First-principles data

| Compound | Space group | Case | Method | Remark | Electron effective mass [mₑ] |
|---|---|---|---|---|---|
| Cd2Al4S7O | R3m | - | r2SCAN meta-GGA | - | 0.27 |
| BiSbSTe2 | - | sheet | DFT (PBE) | - | 0.10 |
| Na9SbP2 | Immm | - | DFT (PBEsol) | - | 0.07 |
| Sn2SSe3 | Pm | sheet, 2 layers | PBE+D3(BJ) | doubtful | 0.33 |
| β-PbO | - | - | r2SCAN+D3(BJ) | - | 0.34 |
| BiSb3O4Br4 | I4mm | - | DFT-LDA | - | 0.44 |
| Zr2Pt2GeSi | R3m | - | DFT (PBEsol) | - | 1.14 |
| PbC2O4 | P-1 | - | rev-vdW-DF2 | - | 1.81 |
| SnGe2S3Se3 | P31m | - | r2SCAN+D3(BJ)-ATM | - | 0.36 |
| GeSe | - | two-dimensional (2D) nanosheet | PBEsol+SOC | - | 0.17 |
| BiSbS3 | Cm | two-dimensional (2D) nanosheet, 1-layer | r2SCAN meta-GGA | - | 0.29 |
| 2H-MoTe2 | P63/mmc | sheet, 2 layers | DFT (PBEsol) | - | 0.54 |